orthorhombic-phase (100) Hf₀.₅Zr₀.₅O₂ on top of a-SiO₂, Hf atom (bonded to 7 O at 2.06 to 2.46 Å; 2.0 Å from the defect's centre; 1.4 Å into the orthorhombic Hf0.5Zr0.5O2 from the interface) at an O vacancy (charge +2; 0.3 Å into the orthorhombic Hf0.5Zr0.5O2 from the interface) in a stack by HSE06 ΔSCF (remark: atoms' shifts narrowly missed their lab check; one small model of the interface; the alloy is an ordered stand-in; includes a wider rearrangement of the stack; atoms move off their sites; the defect has rebonded away from its first site; the frozen core made Hf's shifts 21% too large in test molecules) -> ΔBE (Hf 4f, same atom, with defect minus without) 0.71 eV
W((CH3)3CN)2(CH3NCH2)(N(CH3)2) adsorbed on Si-terminated tetragonal WSi2(112) by rev-vdW-DF2 -> adsorbate net charge from Bader charge analysis -1.47 e, ΔWF on adsorption, 1.66 nm² per adsorbate -1.23 eV, highest harmonic vibrational frequency of the adsorbate 3068 cm⁻¹
interstitial H in non-crystalline Ga-Zn oxide of metal ratio Ga:Zn = 1:2, Fermi level at the conduction band minimum, against ½H2 by HSE06 (relaxed in HSE06) (remark: a learned potential made the glass; not checked against measurements) -> spread (σ) between samples of the formation energy at the lowest-energy site, charge state +1 0.22 eV, sample-to-sample standard deviation of the defect formation energy at the lowest-energy site (q = -1, only hydride configurations counted at q = -1) 0.26 eV
InGaZnO₄ in the amorphous state, O atom (bonded to 3 In and 1 Ga; 3.40 Å from the defect) at an O vacancy holding one H (charge -1; as H on metal; the missing O was bonded to 3 In and 1 Ga; nearest metals In at 1.6 Å, In at 1.8 Å, In at 2.2 Å, Zn at 3.5 Å and Ga at 3.6 Å) by LAK on r2SCAN geometries (remark: such values missed their lab check; a learned potential made the glass; metals trap two of the electrons, and in HSE06 such forms are almost never as stable as charge +1) -> nuclear quadrupole coupling constant C_Q of ¹⁷O 1.56 MHz